First-principles data

| formula | symmetry | system | theory | result |
|---|---|---|---|---|
| ReTaS4 | - | two-dimensional structure | GGA-PBE | average nearest-neighbour interatomic distance 2.411 angstrom; height difference Δz between the highest and lowest atoms 3.187 angstrom; lattice parameter a 3.213 angstrom; cell length b 5.562 angstrom; mean distance d_avg of the 6 nearest atoms from the Ta site 2.457 angstrom |
| NiPtCo2Fe2 | Amm2, orthorhombic | biaxially strained by +2.4% in the (010) plane, cell otherwise fixed | GGA-PBEsol | average nearest-neighbour interatomic distance 2.555 angstrom; minimum first-shell coordination distance d_min of Fe 2.547 angstrom; first-shell Fe bond distance (max.) 2.603 angstrom |
| LaLuO3 (lanthanum lutetium oxide) | P63/mmc, hexagonal | at the lattice parameters of YLuO3 | GGA-PBEsol | average nearest-neighbour interatomic distance 2.154 angstrom; mean distance d_avg of the 6 nearest atoms from the La site 2.342 angstrom |
| Zr3HfSi3Ge | Pm, monoclinic | at the lattice parameters of HfTi3Si3Ge | GGA-PBE | average nearest-neighbour interatomic distance 2.524 angstrom; mean distance d_avg of the 7 nearest atoms from the Zr site 2.684 angstrom |
| ReMo2S6 | - | two-dimensional structure | GGA-PBEsol | average nearest-neighbour interatomic distance 2.372 angstrom; height difference Δz between the highest and lowest atoms 3.152 angstrom; lattice parameter a 3.128 angstrom; cell length b 16.52 angstrom; mean distance d_avg of the 6 nearest atoms from the Mo site 2.397 angstrom |
| MgZnSeTe | Pmm2 | +1.5% biaxial strain in the (001) plane, other dimensions held | GGA-PBEsol | average nearest-neighbour interatomic distance 2.571 angstrom; minimum first-shell coordination distance d_min of Se 2.525 angstrom; first-shell Se bond distance (max.) 2.604 angstrom |
| Sn2S3Se | - | two-dimensional structure | GGA-PBEsol | average nearest-neighbour interatomic distance 2.631 angstrom; height difference Δz between the highest and lowest atoms 3.347 angstrom; lattice parameter a 3.606 angstrom; cell length b 6.240 angstrom; mean distance d_avg of the 6 nearest atoms from the Sn site 2.644 angstrom |
| SnCd5S2Se4 | P3m1, trigonal | at the lattice parameters of Cd5ZnS2Se4 | GGA-PBEsol | average nearest-neighbour interatomic distance 2.547 angstrom; mean distance d_avg of the 4 nearest atoms from the Sn site 2.803 angstrom |
| Ga2CrMn | Fm-3m, cubic | +0.75% shear, axes [110] and [001] | DFT-LDA | average nearest-neighbour interatomic distance 2.518 angstrom; minimum first-shell coordination distance d_min of Cr 2.519 angstrom; first-shell Cr bond distance (max.) 2.536 angstrom |
| GaTaSe4 | P2/m | +3% uniaxial strain along [001], other dimensions held | PBE+D3(BJ) | average nearest-neighbour interatomic distance 2.562 angstrom; minimum first-shell coordination distance d_min of Ta 2.579 angstrom; first-shell Ta bond distance (max.) 2.623 angstrom |
| LaAlO3 (lanthanum aluminate) | Imma, orthorhombic | +3.38% shear, axes [100] and [010] | GGA-PBEsol | average nearest-neighbour interatomic distance 2.015 angstrom; minimum first-shell coordination distance d_min of O 1.896 angstrom; first-shell O bond distance (max.) 1.907 angstrom |
| Ti2ZrHfS8 | P2/m, monoclinic | at the lattice parameters of HfZrTi2Se8 | r2SCAN+D3(BJ) | average nearest-neighbour interatomic distance 2.516 angstrom; mean distance d_avg of the 3 nearest atoms from the S site 2.521 angstrom |